Computed values

triclinic Hg$_{2}$B$_{2}$F$_{7}$ (P$\bar{1}$, no. 2) was studied in r2SCAN+rVV10, where its enthalpy of formation equals -2.48 eV per atom.

Within r2SCAN meta-GGA, monoclinic Zr$_{6}$C$_{2}$NSe$_{3}$ (C2/m, no. 12) is found to have a reflectivity at 450 nm of 37 %, a reflectivity at 550 nm of 38 %, a reflectivity at 633 nm of 47 % and a reflectivity at 650 nm of 48 %.

Within r2SCAN meta-GGA, monoclinic Ag$_{2}$Mo$_{3}$Te$_{3}$O$_{16}$ (C2, no. 5) is found to have a band gap pressure coefficient of -114 meV/GPa, a calculated volume deformation potential of the band gap a$_{V}$ of 4.13 eV, a calculated dE_g^dir/d ln V of 3.99 eV and an incompressibility K of 36.2 GPa.

trigonal LiYBe$_{2}$H$_{8}$ (P$\bar{3}$m1, no. 164) was studied in HSE06 hybrid DFT, where its calculated minimum direct band gap equals 4.51 eV and its calculated electronic band gap E$_{g}$ with SOC included equals 4.29 eV.

Within r2SCAN meta-GGA, monoclinic Hf$_{2}$TiNi$_{2}$Pd$_{2}$P$_{4}$ (Pm, no. 6) is found to have a reflectivity at 450 nm of 46 %, a reflectivity at 550 nm of 50 %, a reflectivity at 633 nm of 53 % and a reflectivity at 650 nm of 53 %.

La5Pt6 (Cmmm) was studied in r2SCAN meta-GGA, where its crystal density equals 11.4 g/cm3.

tetragonal Sr$_{2}$NiPt$_{3}$Sn$_{4}$ (P$\bar{4}$m2, no. 115) was studied in r2SCAN meta-GGA, where its resistivity × MFP, worst axis equals 43.7 ×10⁻¹⁶ Ω m².

Within r2SCAN meta-GGA, rhombohedral K$_{7}$CaGd$_{2}$B$_{15}$O$_{30}$ (R32, no. 155) is found to have an electron effective mass of 0.66 m_e.

Within r2SCAN+rVV10, La4SiBiN (Cmcm) is found to have a density of states at the Fermi level with spin-orbit coupling of 0.53 per eV per atom.

Within r2SCAN meta-GGA, monoclinic Sc$_{6}$GeTe$_{2}$Se$_{3}$ (C2/m, no. 12) is found to have an average volume per atom of 22.2 Å3/atom.

Within r2SCAN meta-GGA, rhombohedral BaAuAl$_{2}$ (R3m, no. 160) is found to have an electric field gradient V$_{zz}$ at Ba of -9.74 ×10²¹ V/m², an asymmetry parameter of the electric field gradient at Ba of 0.00, a Ba NQCC (absolute value) of 55.6 MHz and a highest pure quadrupole resonance frequency of barium of 27.8 MHz.

hexagonal Ba$_{4}$Nb$_{2}$O$_{9}$ (P6$_{3}$/m, no. 176) was studied in r2SCAN meta-GGA, where its elastic stiffness constant C$_{11}$ equals 140 GPa, its elastic stiffness constant C$_{12}$ equals 68.8 GPa, its elastic stiffness constant C$_{13}$ equals 55.9 GPa, its elastic stiffness constant C$_{33}$ equals 103 GPa and its elastic stiffness constant C$_{44}$ equals 32.8 GPa.